DFT results

Formula; Symmetry; Case; Method; Remark; Result
wurtzite beryllium telluride; -; -; r²SCAN; -; "hole mass (harmonic mean over directions) 0.360 m_e; shear modulus (Hill average) 42.23 GPa; Young's modulus (Hill average) 102.4 GPa; elastic constant C11 120.6 GPa; elastic constant C12 34.23 GPa"
Ag4Cd2SiGeS8; Pm; +1% biaxial strain in the (001) plane; GGA-PBEsol; -; "hole mass (harmonic mean over directions) 0.426 m_e; energy relative to the unstrained cell 1.032 meV/atom; mean in-plane stress, positive in tension 0.798 GPa"
Ca2ZnO3; Immm; -; GGA-PBEsol; doubtful; hole mass (harmonic mean over directions) 1.117 m_e
RbMgCuTe2; I-4m2; -; OFR2; doubtful; hole mass (harmonic mean over directions) 0.571 m_e
C6HF5O; Cc; -2% uniaxial strain along [100]; rVV10; doubtful; hole mass (harmonic mean over directions) 6.405 m_e
C16H10ZnN4O2; P-1; -; LDA; -; hole mass (harmonic mean over directions) 2.659 m_e
CaK2I4; C2/m; on the lattice of CaTl2I4; WC; -; hole mass (harmonic mean over directions) 1.239 m_e
Al4PAsSb2; Cm; -3% uniaxial strain along [001]; r²SCAN; -; "hole mass (harmonic mean over directions) 0.257 m_e; energy relative to the unstrained cell 7.394 meV/atom; uniaxial stress, positive in tension -3.074 GPa"